{"compound": "nickel copper germanide (Ni2Cu2Ge)", "space_group": "P-3m1, no. 164", "method": "MS2", "average DOS within approximately ±0.2 eV of the Fermi level [states/eV per atom]": 0.549}
{"compound": "La-Ga compound LaGa2", "space_group": "P6/mmm, no. 191", "method": "OFR2", "average DOS within approximately ±0.2 eV of the Fermi level [states/eV per atom]": 0.490, "average Fermi velocity [10⁵ m/s]": 4.881}
{"compound": "Y3Ru2Au", "space_group": "P4/mmm", "method": "r2SCAN+rVV10", "remark": "doubtful", "average DOS within approximately ±0.2 eV of the Fermi level [states/eV per atom]": 0.508}
{"compound": "titanium molybdenum silicide (Ti3MoSi2)", "space_group": "P4/mmm, no. 123", "method": "mBEEF", "average DOS within approximately ±0.2 eV of the Fermi level [states/eV per atom]": 0.584}
{"compound": "palladium selenide (Pd3Se2)", "space_group": "R32, no. 155", "method": "HSE06", "average DOS within approximately ±0.2 eV of the Fermi level [states/eV per atom]": 0.305}
{"compound": "Mg-La-Cu compound MgLaCu2", "space_group": "Fm-3m, no. 225", "method": "TM", "average DOS within approximately ±0.2 eV of the Fermi level [states/eV per atom]": 0.824, "average Fermi velocity [10⁵ m/s]": 3.972}
{"compound": "TiPt4Al3", "space_group": "P4/mmm", "system": "on the lattice of TiRh4Al3", "method": "r2SCAN+SOC", "average DOS within approximately ±0.2 eV of the Fermi level [states/eV per atom]": 0.480}
{"compound": "Zr-Li-Zn compound Zr4LiZn3", "space_group": "P4/mmm, no. 123", "method": "LDA (VWN)", "average DOS within approximately ±0.2 eV of the Fermi level [states/eV per atom]": 0.660}
{"compound": "La4PAsSb2", "space_group": "P2/m, no. 10", "method": "N12", "average DOS within approximately ±0.2 eV of the Fermi level [states/eV per atom]": 0.168}
{"compound": "Ti-Nb-Sn compound Ti2NbSn", "space_group": "Ama2, no. 40", "method": "PBEsol", "average DOS within approximately ±0.2 eV of the Fermi level [states/eV per atom]": 1.573, "polycrystalline shear modulus in the Voigt-Reuss-Hill approximation [GPa]": 33.86, "E_VRH [GPa]": 93.96, "Voigt-Reuss-Hill Poisson ratio ν_VRH": 0.388, "longitudinal sound velocity vl (polycrystalline) [km s⁻¹]": 5.049, "polycrystalline transverse sound velocity [km s⁻¹]": 2.163}
{"compound": "Ti-Ta-W compound Ti2TaW3", "space_group": "P3m1, no. 156", "method": "r2SCAN", "average DOS within approximately ±0.2 eV of the Fermi level [states/eV per atom]": 0.964, "polarization-averaged intraband plasma energy [eV]": 5.006, "intraband plasma energy for polarisation parallel to the basal plane [eV]": 4.923, "ωp ∥ c [eV]": 5.166, "mean ρ0 × λ over crystal directions [10⁻¹⁶ Ω m²]": 8.882, "in-plane ρλ product [10⁻¹⁶ Ω m²]": 8.762}
{"compound": "Mg2Sn3S5", "space_group": "R-3m", "method": "PBEsol", "average DOS within approximately ±0.2 eV of the Fermi level [states/eV per atom]": 0.062, "polycrystalline shear modulus in the Voigt-Reuss-Hill approximation [GPa]": 32.27, "E_VRH [GPa]": 83.03, "C11 [GPa]": 96.43, "C12 [GPa]": 36.02, "C13 [GPa]": 54.34}
{"compound": "Cd-Pd-Ga-Al compound Cd4Pd2GaAl", "space_group": "P-6m2, no. 187", "system": "fixed Mg4Pd2GaAl cell", "method": "HSE06", "average DOS within approximately ±0.2 eV of the Fermi level [states/eV per atom]": 0.192}
{"compound": "Zr2Cd3", "space_group": "P4/nmm", "system": "on the lattice of Zr2Au3", "method": "r2SCAN+SOC", "average DOS within approximately ±0.2 eV of the Fermi level [states/eV per atom]": 0.984}
{"compound": "Mg-Ga compound MgGa3", "space_group": "P4/mmm, no. 123", "method": "HSE06", "average DOS within approximately ±0.2 eV of the Fermi level [states/eV per atom]": 0.303, "average Fermi velocity [10⁵ m/s]": 14.64}
{"compound": "LaRu2SiAs", "space_group": "I4mm, no. 107", "system": "-0.5% equibiaxial strain in (001)", "method": "MS-B86bl", "average DOS within approximately ±0.2 eV of the Fermi level [states/eV per atom]": 0.436, "energy relative to the unstrained structure [meV/atom]": 1.093, "mean in-plane stress (negative in compression) [GPa]": -1.446}